Task: estimate the SevenNet-l3i5 (machine-learned potential) result for YNiZn$_{4}$ (R3m).
Answer: atomic volume 16.3 A^3/atom

Task: estimate the DFT (r2SCAN) result for Ge$_{7}$SSe$_{5}$Te (R3m) (remark: doubtful: it relaxed to a cell whose proportions differ from the given one's by over 8%).
Answer: atomic volume 24.0 A^3/atom

Q: What does GFN1-xTB (tight binding) give for InGa$_{2}$AlAs$_{4}$ (R3m)?
A: The atomic volume is 23.8 A^3/atom.

Task: estimate the r2SCAN+D3(BJ)-ATM result for NaAlP$_{2}$Se$_{3}$S$_{3}$ (P1).
Answer: atomic volume 22.7 A^3/atom